DFT results

According to r2SCAN+rVV10, a freestanding (100)-oriented tetragonal HfO$_2$ (P42/nmc) thin film with a thickness of 7 cation layers (orientation given in the axes of a 3.6 × 3.6 × 5.2 Å cell, both faces clean) (remark: not checked against measurements; the k-mesh can miss a band edge) has an electron affinity from the bulk CBM, averaged over both surfaces of 1.01 eV.

At the r2SCAN+rVV10 level, a vacuum-separated ZrO$_2$ (010) slab containing 4 cation planes and constructed from the nonpolar orthorhombic structure (space group Pbcn) (orientation given in the axes of a 5.0 × 5.6 × 5.2 Å cell, both faces clean) (remark: not checked against measurements; the Pbcn crystal isn't quite a minimum; it may have no barrier to the lower form; only metastable; the k-mesh can miss a band edge) shows an electron affinity from the bulk CBM, averaged over both surfaces of 0.11 eV.

At the one-shot HSE06 on r2SCAN+rVV10 orbitals and geometries level, an unsupported (100) nanosheet comprising 6 cationic layers of orthorhombic Pca21-Hf$_{0.5}$Zr$_{0.5}$O$_2$ (P$_s$ along c, interleaved Hf and Zr atomic layers, double-sided NH$_3$ adsorption, 2 per side per 26 Å² cell) (remark: not checked against measurements; sensitive to the arrangement of H; the k-mesh can miss a band edge) shows an electron affinity χ of the positively poled surface, referenced to the bulk conduction band minimum of -0.81 eV and an EA (bulk band edge, negative polar face) of -0.09 eV.